Computed values

WC run on B2 FeCo (Pm-3m, no. 221), neutral cobalt vacancy defect, supercell size: 32 atoms finished: electronic density of states near the Fermi level (within about 0.4 eV) = 0.820 states/eV per atom, spin polarization near the Fermi level = -62.21 %, total spin moment per cell = 70.49 μ_B, maximum local spin moment = 2.842 μ_B
LAK run on Ti3Pd2PtIn3 (P-62m) finished: total magnetic moment per atom = 0.25 μB per atom
SevenNet-l3i5 (machine-learned potential) run on cubic BiPtAs (P213, no. 198) finished: ΔHf = -0.32 eV atom⁻¹
MACE-MPA-0+D3(BJ) (machine-learned potential) run on Na2HOBr (P21/m), (010) surface, 5.6 Å film finished: surface energy γ = 0.55 J/m^2